Computed values

Sc₂B (space group R-3m), fixed Y₂B cell / SOGGA (remark: without LO-TO splitting) / top zone-centre optical mode 477 cm^-1
Zn₃S₂Te (space group P6₃mc) / TASK / hole conductivity effective mass (directional harmonic mean) 0.356 m_e
SrHfCuAs₂ (space group I-4m2) / DFT-PBEsol / average DOS within approximately ±0.2 eV of the Fermi level 0.731 states/eV per atom / G_Hill 26.61 GPa / Hill Young's modulus E_H 70.24 GPa / elastic stiffness c11 121.4 GPa / elastic stiffness c12 54.98 GPa / elastic stiffness c13 39.03 GPa
SrTiNb₂O₈ (space group C2/m) / HSE12s (remark: doubtful) / hole conductivity effective mass (directional harmonic mean) 1.703 m_e